DFT results

crystal  symmetry  functional  remark  magnetic moment per atom [Bohr magnetons per atom]  expt.
Ni<sub>2</sub>MnSn  P4/mmm  r2SCAN meta-GGA  -  1.14  Ni2MnSn (L2_1 Heusler, Fm-3m): saturation moment per atom = 1.05 μB
Li<sub>3</sub>Mn<sub>2</sub>BeP<sub>3</sub>  Imm2  r²SCAN+rVV10  -  0.00  -
CsAuS<sub>3</sub>  P2<sub>1</sub>/m  r²SCAN+rVV10  -  0.00  -
Ag2HgSnS4  Pc  r²SCAN+rVV10  -  0.00  -
ZnGe(PO<sub>4</sub>)<sub>2</sub>  C2/m  HSE06 hybrid DFT  -  0.00  -
CaCu<sub>3</sub>Fe<sub>4</sub>O<sub>12</sub>  Im-3  r2SCAN meta-GGA  -  0.65  -
rhodium dihydride  P6<sub>3</sub>mc  r2SCAN meta-GGA  -  0.00  -
sodium dihydrogen orthophosphate  Fdd2  PBE0  -  0.00  -
Zr<sub>8</sub>O  P-3m1  r2SCAN meta-GGA  -  0.00  -
trisilver phosphate  Cm  r2SCAN meta-GGA  -  0.00  -
Hg<sub>2</sub>Be<sub>2</sub>V<sub>2</sub>F<sub>13</sub>  P-1  r²SCAN+U  the magnetic order is undecided  0.16  -
Ra<sub>2</sub>MgPoO<sub>6</sub>  Fm-3m  r2SCAN meta-GGA  -  0.00  -
LaAuCN2  P21/m  r2SCAN meta-GGA  -  0.00  -
NaCr<sub>4</sub>O<sub>2</sub>N<sub>3</sub>  R-3m  r2SCAN meta-GGA  -  0.00  -
MoAl<sub>4</sub>  Cm  r2SCAN meta-GGA  -  0.00  -
CsKSr2Cl6  Pmc21  r²SCAN+rVV10  -  0.00  -
YCu3S3  R-3  DFT (PBE)  -  0.00  -
Li4Ni2GaGe2  P3m1  r2SCAN meta-GGA  -  0.00  -
Zr<sub>6</sub>Ta<sub>4</sub>N<sub>5</sub>  Amm2  r2SCAN meta-GGA  -  0.00  -
Fe<sub>5</sub>Be<sub>2</sub>P  I4/mcm  r2SCAN meta-GGA  -  1.53  -
Mg2SiS4  I-4  r²SCAN+rVV10  -  0.00  -
KGd<sub>4</sub>O<sub>2</sub>N<sub>3</sub>  R-3m  HSE06 hybrid DFT  -  2.80  -
CaNi2(BO3)2  Pnnm  r²SCAN+U  -  0.00  -
rhombohedral chromium sesquiselenide  -  DFT (PBE)  -  0.00  -
SrP4O11  C2  r2SCAN meta-GGA  -  0.00  -
B<sub>4</sub>AsP<sub>3</sub>  P-43m  r2SCAN meta-GGA  -  0.00  -
Li<sub>3</sub>Y<sub>2</sub>As<sub>2</sub>P  P-3m1  r²SCAN+rVV10  -  0.00  -
Rb<sub>2</sub>KGaF<sub>6</sub>  Fm-3m  DFT-LDA  -  0.00  -
Na3Mn4Sb4  P4mm  r2SCAN meta-GGA  -  0.00  -
Be5CP2  I-4m2  r²SCAN+rVV10  -  0.00  -
YFeH<sub>3</sub>  Pm-3m  DFT (PBE)  -  0.00  -
YFe<sub>4</sub>Ni<sub>8</sub>  I4/mmm  r2SCAN meta-GGA  -  1.22  -